First-principles data

GGA-PBEsol run on Cs2HfSe3 (Cmcm) finished: electron effective mass = 0.49 electron masses
r²SCAN run on Na2HgSiS4 (I-42m) finished: electron effective mass = 0.26 electron masses
HSE run on GdGaO3 (C2/m) finished: electron effective mass = 0.38 electron masses
HISS run on Cd3Hg2Se3Te2 (Cm) finished: electron effective mass = 0.08 electron masses
GGA-PBEsol run on ZrGe2C3 (Imm2) finished: electron effective mass = 0.35 electron masses
r2SCAN+SOC run on KGeSb (P63mc) finished: electron effective mass = 0.08 electron masses
N12 run on BaMg2Bi2O8 (R-3) finished: electron effective mass = 0.35 electron masses
GGA-PBEsol run on ZnZrO3 (R-3) finished: electron effective mass = 2.00 electron masses